Task: estimate the MS2 result for WAu (Pm-3m) (remark: doubtful: it includes the strain energy of another functional's geometry).
Answer: enthalpy of mixing ΔH_mix with respect to pure Im-3m gold and Im-3m tungsten 765.2 meV atom⁻¹